DFT results

HISS predicts that an interstitial H atom close to the interface of HfO2/SiO2 with Si0.75Ge0.25(001) pseudomorphically strained to Si (0.6 Å into the Si0.75Ge0.25 from interface 1, the upper (001) face of Si0.75Ge0.25 against SiO2, bonded to 2 Si at charge +1, bonded to 1 Si at charge -1, Fermi level at the VBM of Si0.75Ge0.25, against H2 molecules) (remark: one site in one model; its rebonding leaves an atom further out short of a bond; not checked against measurements) has a formation energy of the defect with charge q = -1 of 1.93 eV. r2SCAN on HSE06 geometries gives the Zn-Zn pair (Zn_Al–Zn_Al) in AlN (charge +1, spin 3/2, about Cs symmetry, nucleus: N with 3 Al at 1.87 to 1.91 Å and 1 Zn at 1.98 Å, 3.26 Å from the atom with the most spin, mean of 2 alike) a CQ(¹⁴N) of 2.21 MHz and a ∫(ρ↑ − ρ↓) dV over the atom's Voronoi cell of 0.238 electrons. r2SCAN ΔSCF on r2SCAN+rVV10 geometries predicts that a W atom (in C10H24N3W; bonded to 3 N, and to N of the surface) of the adsorbed product of the step W(NtBu)2(NMe2)2 → W(NtBu)2(NMe2)* + NMe2* on bare TiN (100) substrate (adsorbed at an areal density of 0.86/nm²) (remark: not checked against measurements; the product may have lower forms; less sure for a transition metal in a compound) has a core-level W 4f7/2 binding-energy shift (relative to W bonded to 4 N in gaseous W(NtBu)2(NMe2)2, after adding the adsorbate-free surface's work function) of -2.92 eV, an initial-state part of the W 4f7/2 shift (relative to W bonded to 4 N in gaseous W(NtBu)2(NMe2)2, after adding the adsorbate-free surface's work function) of -0.36 eV and a final-state (screening) part of the W 4f7/2 shift (relative to W bonded to 4 N in gaseous W(NtBu)2(NMe2)2, after adding the adsorbate-free surface's work function) of -2.56 eV. harmonic transition-state theory on optB88-vdW//rev-vdW-DF2 predicts that HCHO* → CH2* + O* on Ir(111) precovered with 2.9 PF3/nm² (cell cross-section 1.03 nm^2) (remark: the same calculation in rev-vdW-DF2 missed its lab check on clean surfaces' barriers; any barrier to entering the layer is left out) has a base-10 logarithm of the reaction probability per incident gas molecule at 300 °C, if not blocked by the layer of -3.9.